{"compound": "AgNb", "space_group": "Pm-3m", "method": "HSE06", "remark": "doubtful: it includes the strain energy of another functional's geometry", "alloy formation energy referenced to the Im-3m phases of niobium and silver [meV/atom]": 592.7}
{"compound": "AgNb3", "space_group": "Fm-3m", "method": "RPA@r2SCAN", "alloy formation energy referenced to the Im-3m phases of niobium and silver [meV/atom]": 265.9}